Formula, Case, Functional, Remark, net charge on H by Bader partitioning [e]
H_O in a-InGaZnO4 (cooling rate 270 K/ps), "charge state 0, H bonded to Zn (1.69 Å) and In (1.94 Å), closest O 2.39 Å away from H", DFT (r2SCAN), a learned potential made the glass, -0.45